r²SCAN+rVV10 predicts that the reaction aniline → NHPh* + H* (by N-H scission, opening one of the surface's Si-N bonds) on amorphous Si3N4 with 4.3 F and 4.3 NH per nm² (1.16 nm² cell) (remark: one patch of a glass that a learned potential made; the slab has a lower form) has a Bader atomic charge of the Si atom taking part in the reaction, at the transition state of 3.14 e and a Bader atomic charge of the H atom taking part in the reaction, at the transition state of 0.46 e.